First-principles data

Within DFT-r2SCAN, TbCu6Al6 (space group Immm, no. 71) (remark: 4f moments left out) is found to have a net magnetic moment μ of 0.00 μB per atom.

Ta4SiC2 (space group Cmcm, no. 63) was studied in the Boltzmann equation for a metal (on r²SCAN's electron-phonon coupling, with PBEsol's spin-orbit correction), where its r2SCAN electron mean free path at 300 K, including any spin-orbit correction equals 4.2 nm, its intrinsic (phonon-limited) resistivity ρ at 300 K equals 66.14 μΩ-cm, its r2SCAN resistivity of a square wire of width 8 nm at 300 K, including any spin-orbit correction equals 77.0 μΩ-cm, its electron Drude lifetime τD at T = 300 K from r2SCAN, with spin–orbit correction if any equals 10.0 fs, its r2SCAN electrical resistivity anisotropy ratio (max/min, including any SOC correction) equals 1.52 and its minimum over directions of the phonon-limited resistivity ρ at 300 K (r2SCAN, with SOC correction if any) equals 53.07 μΩ-cm.